DFT results

At the detailed balance with unit sticking on r²SCAN+rVV10//rev-vdW-DF2 level, ring adsorbate cyclo[CH₂CHCHCH₂CHCHCHCH] on θ-CuAl₂(101) (Al/Cu-terminated) (remark: the same calculation in rev-vdW-DF2 missed its lab check on binding energies; the surface itself rearranges) shows a log10 of the desorption rate constant in s⁻¹ at 200 °C of 5.3, a log10 of the desorption rate constant in s⁻¹ at 300 °C of 7.7 and a log10 of the desorption rate constant in s⁻¹ at 400 °C of 9.3.
At the detailed balance with unit sticking on r²SCAN+rVV10//rev-vdW-DF2 level, Al(CH3CH(CH2)CH3)2F adsorbed on Al-terminated D023-ZrAl3(110) (remark: the same calculation in rev-vdW-DF2 missed its lab check on binding energies; some starts fell apart, so it may be short-lived) shows a log10 of the desorption rate constant in s⁻¹ at 200 °C of -1.6, a log10 of the desorption rate constant in s⁻¹ at 300 °C of 1.9 and a log10 of the desorption rate constant in s⁻¹ at 400 °C of 4.4.
At the detailed balance with unit sticking on optB88-vdW//rev-vdW-DF2 level, Al(CH₂CHCH₂)(CH₃)₂ on Al-terminated NiAl(100) (remark: the same calculation in rev-vdW-DF2 missed its lab check on binding energies) shows a log10 of the desorption rate constant in s⁻¹ at 200 °C of -9.7, a log10 of the desorption rate constant in s⁻¹ at 300 °C of -4.6 and a log10 of the desorption rate constant in s⁻¹ at 400 °C of -1.1.
According to detailed balance with unit sticking on optB88-vdW//rev-vdW-DF2, RuF3 adsorbed on Al/Ru-terminated RuAl(110) (remark: the same calculation in rev-vdW-DF2 missed its lab check on binding energies) has a log10 of the desorption rate constant in s⁻¹ at 200 °C of -37.2, a log10 of the desorption rate constant in s⁻¹ at 300 °C of -27.4 and a log10 of the desorption rate constant in s⁻¹ at 400 °C of -20.5.
At the detailed balance with unit sticking on rev-vdW-DF2 level, Ni(PF3)4 adsorbed on Al-terminated Ni2Al3(10-11) (remark: this method missed its lab check on binding energies) shows a log10 of the desorption rate constant in s⁻¹ at 200 °C of 12.2, a log10 of the desorption rate constant in s⁻¹ at 300 °C of 12.9 and a log10 of the desorption rate constant in s⁻¹ at 400 °C of 13.4.
According to detailed balance with unit sticking on r²SCAN+rVV10//rev-vdW-DF2, Al(CH₃)Cl₂ on the (100) surface of rhodium (remark: the same calculation in rev-vdW-DF2 missed its lab check on binding energies; some starts fell apart, so it may be short-lived) has a log10 of the desorption rate constant in s⁻¹ at 200 °C of -11.3, a log10 of the desorption rate constant in s⁻¹ at 300 °C of -6.4 and a log10 of the desorption rate constant in s⁻¹ at 400 °C of -2.9.
At the detailed balance with unit sticking on rev-vdW-DF2 level, Ir(CH2CHCH2)(CO)3 adsorbed on Ir(100) (remark: this method missed its lab check on binding energies) shows a log10 of the desorption rate constant in s⁻¹ at 200 °C of -34.2, a log10 of the desorption rate constant in s⁻¹ at 300 °C of -24.8 and a log10 of the desorption rate constant in s⁻¹ at 400 °C of -18.2.